According to MACE-MPA-0 (machine-learned potential), Hf2NbO6 in P-3m1 (+3% biaxial strain in the (0001) plane) has an energy difference ΔE with respect to the unstrained lattice of 14.77 meV atom⁻¹ and a mean in-plane stress (negative in compression) of 6.983 GPa.
At the SevenNet-0 (machine-learned potential) level, Na₄IrO₄ in I4/m (uniaxial strain ∥ [110]: -1.2%) shows an energy difference ΔE with respect to the unstrained lattice of 0.130 meV atom⁻¹ and an applied uniaxial stress (σ > 0 for tension) of -0.273 GPa.
According to PBEsol, ordered Mg₀.₂₅Zn₀.₇₅S in P3m1 ((0001) in-plane biaxial strain of +1.5%, no out-of-plane cell relaxation) has an energy difference ΔE with respect to the unstrained lattice of 4.616 meV atom⁻¹ and a mean in-plane stress (negative in compression) of 2.385 GPa.
At the PET-OMat-S (machine-learned potential) level, Mo₅B₆ in Cmmm (ε_biax = +2% in the (010) plane) shows an energy difference ΔE with respect to the unstrained lattice of 12.14 meV atom⁻¹ and a mean in-plane stress (negative in compression) of 10.04 GPa.
According to PET-OMat-S (machine-learned potential), PtNiGeSi in Pm ((100) in-plane biaxial strain of +2%, no out-of-plane cell relaxation) has an energy difference ΔE with respect to the unstrained lattice of 10.64 meV atom⁻¹ and a mean in-plane stress (negative in compression) of 5.593 GPa.
According to PET-MAD-S 1.6+D3(BJ) (machine-learned potential), ordered Ge₀.₇₅Si₀.₂₅O₂ in P2/m (ε_biax = -1% in the (100) plane) has an energy difference ΔE with respect to the unstrained lattice of 2.492 meV atom⁻¹ and a mean in-plane stress (negative in compression) of -4.519 GPa.
According to PBE, TaNb₃W₄Mo₄ in Cm (uniaxial strain ∥ [100]: -3%) has an energy difference ΔE with respect to the unstrained lattice of 13.14 meV atom⁻¹ and an applied uniaxial stress (σ > 0 for tension) of -8.537 GPa.
At the optB88-vdW level, Nb₃W₄ in Cm (shear strain of +3% between the [010] and [001] directions) shows an energy difference ΔE with respect to the unstrained lattice of 5.336 meV atom⁻¹ and a shear component of the stress tensor of 3.306 GPa.
At the MACE-MPA-0 (machine-learned potential) level, rutile (titanium dioxide) (+4.5% [110] uniaxial strain, lateral dimensions fixed) shows an energy difference ΔE with respect to the unstrained lattice of 24.32 meV atom⁻¹ and an applied uniaxial stress (σ > 0 for tension) of 14.95 GPa.
According to optB88-vdW, Sr2AlNbO6 in P4/mmm (+0.8% biaxial strain in the (001) plane) has an energy difference ΔE with respect to the unstrained lattice of 1.851 meV atom⁻¹ and a mean in-plane stress (negative in compression) of 2.965 GPa.
According to LDA, Ga₂Al₂P₃As in Amm2 (uniaxial strain ∥ [010]: +1.2%) has an energy difference ΔE with respect to the unstrained lattice of 1.198 meV atom⁻¹ and an applied uniaxial stress (σ > 0 for tension) of 1.553 GPa.
According to PET-OMAD-S (machine-learned potential), KNaTiO₃ in C2/c (uniaxial strain ∥ [010]: -3%) has an energy difference ΔE with respect to the unstrained lattice of 3.563 meV atom⁻¹ and an applied uniaxial stress (σ > 0 for tension) of -2.748 GPa.
According to PET-OMat-S (machine-learned potential), Li₂Ga in Cmcm (ε_biax = +1.5% in the (010) plane) has an energy difference ΔE with respect to the unstrained lattice of 1.178 meV atom⁻¹ and a mean in-plane stress (negative in compression) of 0.821 GPa.
According to PET-OMAD-S (machine-learned potential), Mg₃Zn₃SSe₅ in Cm ((001) in-plane biaxial strain of +2.25%, no out-of-plane cell relaxation) has an energy difference ΔE with respect to the unstrained lattice of 8.948 meV atom⁻¹ and a mean in-plane stress (negative in compression) of 2.566 GPa.
At the MACE-MPA-0+D3(BJ) (machine-learned potential) level, AgNO3 in R3c (+2% uniaxial strain along [0001]) (remark: doubtful: it relaxed to a cell whose proportions differ from the given one's by over 8%) shows an energy difference ΔE with respect to the unstrained lattice of 0.452 meV atom⁻¹ and an applied uniaxial stress (σ > 0 for tension) of 0.529 GPa.
According to PBEsol, Ge₃As₄ in I4̄3d ((001) in-plane biaxial strain of +1.6%, no out-of-plane cell relaxation) has an energy difference ΔE with respect to the unstrained lattice of 1.732 meV atom⁻¹ and a mean in-plane stress (negative in compression) of 0.753 GPa.
According to PET-MAD-S 1.6 (machine-learned potential), γ-copper(I) bromide (ε_biax = -1% in the (111) plane) has an energy difference ΔE with respect to the unstrained lattice of 0.895 meV atom⁻¹ and a mean in-plane stress (negative in compression) of -0.674 GPa.
According to PET-MAD-S 1.6 (machine-learned potential), elpasolite Cs₂KInF₆ (shear strain of +1.5% between the [110] and [001] directions) has an energy difference ΔE with respect to the unstrained lattice of 0.151 meV atom⁻¹ and a shear component of the stress tensor of 0.173 GPa.
According to GFN1-xTB (tight binding), V₂CN in P4/mmm (ε_biax = -2.4% in the (110) plane) has an energy difference ΔE with respect to the unstrained lattice of 12.22 meV atom⁻¹ and a mean in-plane stress (negative in compression) of -10.77 GPa.
According to PET-MAD-S 1.6 (machine-learned potential), SnSi3O8 in Pmm2 (-2% uniaxial strain along [001]) has an energy difference ΔE with respect to the unstrained lattice of 6.179 meV atom⁻¹ and an applied uniaxial stress (σ > 0 for tension) of -11.27 GPa.
According to PET-OMat-S (machine-learned potential), TaRu₂Al in P4/mmm (shear strain of +3.6% between the [100] and [001] directions) has an energy difference ΔE with respect to the unstrained lattice of 6.268 meV atom⁻¹ and a shear component of the stress tensor of 3.741 GPa.
At the PET-OMat-S (machine-learned potential) level, TiNiAl₄ in Amm2 (shear strain of +4.5% between the [100] and [001] directions) shows an energy difference ΔE with respect to the unstrained lattice of 8.222 meV atom⁻¹ and a shear component of the stress tensor of 3.959 GPa.
According to EAM (force field), Fe₂Pt₃Pd₃ in P4mm (ε_biax = -0.75% in the (001) plane) has an energy difference ΔE with respect to the unstrained lattice of 1.100 meV atom⁻¹ and a mean in-plane stress (negative in compression) of -1.708 GPa.
According to PBEsol, ordered Ga₀.₇₅Al₀.₂₅Sb in Cm (ε_biax = +1.2% in the (001) plane) has an energy difference ΔE with respect to the unstrained lattice of 2.321 meV atom⁻¹ and a mean in-plane stress (negative in compression) of 1.121 GPa.